formula	symmetry	case	theory	remark	dissolution energy of Li with elemental bulk Li and Ir as reference states [eV]
IrAl	Pm-3m	Li on Ir's site	RPBE on r2SCAN geometries	not checked against measurements; may not be converged with the cell's size	0.53